Computed values

The (010) facet of monoclinic GeSi2N4 in P21/m (5.9 Å film) was studied in PBE, where its calculated lowest direct bandgap equals 1.679 eV.